Formula & System & Method & Remark & Segregation energy from the same sort of site in bulk NiSi (negative if bound) (most stable site) [eV] \\
\hline
interstitially N-doped (011) twin boundary in MnP-type NiSi & 1.51 solutes per nm² of boundary & DFT (PBEsol) & not checked against measurements & -0.27 \\